First-principles data

SrB$_{2}$C$_{2}$ (#140), cell parameters taken from CaB$_{2}$C$_{2}$ by DFT-HSE06 → theoretical smallest direct gap 1.523 eV
CaCuGaAl$_{2}$ (#107) by DFT-r2SCAN → theoretical VBM–CBM gap 0.00 eV
In5As2Sb3 (R3m), +1.5% biaxial strain in the (11-20) plane by DFT-r2SCAN → cell length a 4.554 Å, length of lattice vector c 56.07 Å, volumetric mass density 5.457 g/cc, ⟨d$_{NN}$⟩ 2.747 Å, smallest first-neighbour distance of indium 2.668 Å, d$_{max}$ from In to its first coordination shell 2.873 Å
ZnGePAs (#160) by PET-OMat-S (machine-learned potential) → C$_{44}$ 27.99 GPa, polycrystalline Poisson's ratio ν (Hill average) 0.259, polycrystalline longitudinal sound velocity 4.794 km s⁻¹, aggregate shear-wave velocity V$_{S}$ 2.733 km s⁻¹, elastic Debye temperature θ$_{D}$ 321.9 K
WRu$_{2}$Pt (#123) by MS2 → mean atomic volume 14.2 A^3/atom
Mg$_{2}$Zn$_{3}$Se$_{4}$Te (#44), P = 4 GPa by DFT-PBEsol → static dielectric constant κ 8.8
TaRh$_{3}$ (#194), cell parameters taken from WRh$_{3}$ by DFT-r2SCAN (remark: without LO-TO splitting) → highest Γ-point phonon frequency 272 cm-1
Be$_{2}$Al$_{2}$Si$_{2}$P$_{5}$N (#1), uniaxial [100] strain of -1.2% by DFT-PBEsol → E$_{strained}$ − E$_{unstrained}$ 1.200 meV/atom, longitudinal stress in uniaxial tension (+) or compression (−) -2.029 GPa
Ir$_{3}$PtRh$_{4}$ (#166) by MACE-MPA-0 (machine-learned potential) → formation energy per atom 0.01 eV/atom
MgLaPd$_{2}$Al (#119) by DFT-r2SCAN → ρλ along the c-axis 21.25 10⁻¹⁶ Ω m²
LaHfCu$_{2}$ (#123) by DFT-r2SCAN → density of states within about 0.2 eV of the Fermi energy 0.934 states/eV per atom, ⟨v$_{F}$⟩ 3.750 10⁵ m/s, direction-averaged ω$_{p}$ 5.040 eV, ħω_p,ab 5.204 eV, c-axis Drude plasma frequency 4.694 eV, direction-averaged ρλ 10.11 10⁻¹⁶ Ω m²
Ca$_{2}$Mg$_{3}$La (#123) by DFT-r2SCAN → formation energy per atom -0.09 eV/atom
Y2O (Fddd) by DFT-HSE06 → density of states within about 0.4 eV of the Fermi energy 0.455 states/eV per atom
RbIrSe2 (R-3m), on the lattice of KIrSe2 by DFT-r2SCAN (remark: without LO-TO splitting) → highest Γ-point phonon frequency 224 cm-1
Y8Si5C (I-4), +1.2% biaxial strain in the (001) plane by DFT-r2SCAN → theoretical VBM–CBM gap 0.00 eV
NbV2C2 (R-3m) by DFT-PBEsol → density of states within about 0.2 eV of the Fermi energy 0.517 states/eV per atom, VRH shear modulus G 138.0 GPa, E$_{VRH}$ 348.9 GPa, C$_{11}$ 482.1 GPa, C$_{12}$ 113.1 GPa, C$_{13}$ 148.7 GPa
trigonal WVS3Se (P3m1), (0001) biaxial strain, ε = +0.5% by PBEsol+SOC → total magnetic moment per atom 0.12 μB/atom
Ti$_{2}$SnC (titanium tin carbide) (#160) by DFT-r2SCAN (remark: without LO-TO splitting) → highest Γ-point phonon frequency 610 cm-1
CdHgZn$_{3}$Se$_{5}$ (#160) by DFT-PBEsol → mean atomic volume 24.7 A^3/atom
InGa$_{4}$P$_{5}$ (#119) by r2SCAN+D4 → mean atomic volume 21.0 A^3/atom
WHfS$_{4}$ (#187) by r2SCAN+D3(BJ) → mean atomic volume 19.9 A^3/atom
Ge$_{4}$S$_{2}$SeTe (#160) by MACE-MPA-0 (machine-learned potential) (remark: doubtful: the cell's symmetry or starting geometry may have kept it from a lower structure) → formation energy per atom -0.16 eV/atom
WVS4 (Amm2) by HSE06+D3(BJ) (remark: doubtful) → bulk modulus B$_{0}$ 70 GPa
KLuIn$_{2}$Br$_{6}$ (#146) by DFT (LDA) (remark: doubtful: it includes the strain energy of another functional's geometry) → formation energy per atom -1.53 eV/atom